At the ωB97M-V//ωB97X-D3(BJ) level, the gas-phase dissociative ionization e⁻ + BH2F → BHF + H⁺ + 2 e⁻ (remark: not checked against measurements) shows a thermochemical threshold energy at 0 K of 17.94 eV.